DFT results

r2SCAN run on Ti2CN (I41/amd), Cu on C's site, an ordered alloy (remark: not checked against measurements) finished: solution energy (against bulk Cu and diamond) = 4.40 eV
HSE06 on r2SCAN geometries run on interstitially incorporated Co in amorphous Al2O3, charge 0, mean over cells' lowest sites (remark: not checked against measurements; a learned potential made the glass; the glass settled further in some cells) finished: solution energy (against a free Co atom) = -0.63 eV